DD-PBE0 on HSE06 geometries predicts that the complex formed by Fe at the Ga position and Be at the Ga position (Fe_Ga–Be_Ga) in alpha-gallium mononitride (charge -1, spin 5/2, about C1 symmetry, nucleus: Ga with 4 N at 1.94 to 1.96 Å, 3.21 Å from the atom with the most spin, mean of 2 alike) has a ⁶⁹Ga nuclear quadrupole coupling eQV_zz/h of 2.50 MHz and a spin-up minus spin-down electron count in the atom's Voronoi cell of 0.009 electrons.
DD-PBE0 on HSE06 geometries gives Al on Ga's site next to Zn on Ga's site in beta-Ga2O3 (C2/m) (charge 0, spin 1/2, on the Ga site with 4 O at a mean 1.84 Å and the Ga site with 6 O at a mean 2.00 Å, about C1 symmetry, nucleus: Ga with 4 O at 1.83 to 1.87 Å, 3.26 Å from the atom with the most spin) a ⁶⁹Ga nuclear quadrupole coupling eQV_zz/h of 19.6 MHz and a spin-up minus spin-down electron count in the atom's Voronoi cell of -0.002 electrons.